- the reaction Al(C2H5)2(Cp)* → Al(C2H5)(Cp)* + C2H5* on Al/Co-terminated CoAl(110): r²SCAN+rVV10//rev-vdW-DF2 (remark: this method puts whole depositions too far uphill; the slab's lower magnetic state isn't used) reaction energy E_rxn, non-interacting separate adsorbates -0.44 eV
- adsorbed Ta(C2H4)F4 on Al-terminated Al3Ta(110): optB88-vdW//rev-vdW-DF2 (remark: the same calculation in rev-vdW-DF2 missed its lab check; some starts fell apart, so it may be short-lived) formation energy referenced to solid Ta and gas-phase CH4, HF and H2 -5.10 eV
- bare Au(111) facet, reaction SiMe3(NMe2) → SiMe3* + NMe2* (dissociative adsorption), 1.16 nm² cell: RPBE//r²SCAN+rVV10 (remark: not checked against measurements) adsorption energy prior to reaction, negative for binding 0.65 eV, reaction energy for the lowest-energy site found, from separated reactants to product 2.11 eV
- Si-O hydrolysis aided by H2NCH2CH2NH2 (aqueous, SiO2 modeled as the cluster SiF3-OSiH3), 3 further explicit waters, etchant at 1 mol/L, a second alternative to the lowest path found, associative path: r²SCAN-D4/SMD//B3LYP-D4 (remark: this method missed its lab check; rough, as a constrained structure stands in for a saddle) free energy of activation ΔG_act (25 °C, max. rise from reactants or any prior minimum) 47.6 kJ/mol
- OH-terminated amorphous SiO2 (4.1 OH nm⁻²), Mo(CO)6 adsorbed on a full inhibitor layer of butyltrihydroxysilane (bound by Si(nBu)(OH)3 + H* → SiC4H11O2* + H2O; 2.8 per nm²), 1.45 nm² cell, gas at 10 Pa: transition-state theory on ωB97M-V//r²SCAN+rVV10 (remark: not checked against measurements; one patch of a glass that a learned potential made; the slab has a lower form; with estimated vibrations) log10 of the fractional coverage of physisorbed or chemisorbed intact molecules in equilibrium with the gas at 250 °C, not counting reactions -6.4
- epitaxial Ir lattice-matched in-plane to TiN(111), with a full layer of O at the positions of the next N atoms: r²SCAN+rVV10 (remark: this method missed its lab check on wetting; an idealized termination) formation energy per atom of monolayer 1 relative to the unstrained bulk metal (negative = wetting) 2.92 eV, incremental formation energy per atom of layer 2 vs. unstrained bulk metal 0.06 eV, incremental formation energy per atom of layer 3 vs. unstrained bulk metal 0.39 eV, Δγ for the first monolayer, bulk-metal reference 6.05 J m⁻², energy released per atom on forming the first monolayer from free gas-phase atoms (positive if exothermic) 4.66 eV
- Si substituting for Ni at the coincidence interface of Si-terminated NiSi2(111) with Ti-terminated TiN(111), one antisite atom per 0.88 nm², matched at 7:12 surface cells, rotated by 10.9°, TiN strained by -2.8% and -2.8%: r2SCAN (remark: not checked against measurements; an idealized interface, with no sites tried inside the TiN; the conductor would break within itself first) free-surface segregation energy in NiSi2, antisite on the NiSi2 fracture surface, referenced to a bulk substitutional site (negative if bound) -0.99 eV
- diamond-cubic Ge in Fd-3m, N on Ge's site, net spin 0 μB at charge +1 and 1 μB at charge 0: HSE06 (remark: such barriers missed their lab check, and real ones can be far lower) Marcus barrier for conduction-band electron capture by the +1 charge state 1.63 eV, classical barrier for hole capture at charge state 0 (configuration-coordinate diagram) 0.56 eV, E_b (Marcus), hole capture, q = 0 0.63 eV
- the aqueous cleavage of the Y-O bond of Y(OH)2(H2O)-OSi(OH)3 (a cluster model of a silicate of Y) by water, 3 further explicit waters, in pure water, hydrolysis: r²SCAN-D4/SMD//B3LYP-D4 (remark: this method missed its lab check; the change with temperature is unreliable; the metal has fewer neighbors than in many solids, so may react far more easily than its film; the metal may hold too few waters; ωB97M-V's barriers on metals are below measured ones; forms with a further bridge, which can be much lower, were left out) log10 k (Eyring, per bond, k in s⁻¹, 80 °C, pure water) 6.7, log10 k (Eyring, per bond, k in s⁻¹, 160 °C, pure water) 7.6
- H/Si(111) at a coverage of one H on every top-layer Si atom, etch step (*Si)3Si• + CF3I(g) → (*Si)3SiI + CF3(g) (the dangling bond taking I from CF3I), 1.15 nm² cell: r²SCAN+rVV10 (remark: its k-points omit Γ, so the gap may be too wide) calculated pre-reaction bandgap of the thin slab with surface states 1.10 eV, calculated thin-slab bandgap (transition state, surface states included) 0.66 eV, calculated HOMO–LUMO gap of the thin slab after the step (including surface states, any gaseous product removed) 1.43 eV
- monoclinic Ca4O10Zr3 in P21/c: r²SCAN+rVV10 with PBEsol's Born charges and ε∞ (remark: the Ruddlesden-Popper cell can't hold tilts that may lower it) static k value (at 0 K) 25.1
- reaction B(SiH3)Cl2(g) + e⁻ → BCl2⁺(g) + SiH3⁻(g) + e⁻: B2GP-PLYP-D3(BJ)//ωB97X-D3(BJ) (remark: not checked against measurements) thermochemical onset at 0 K 9.68 eV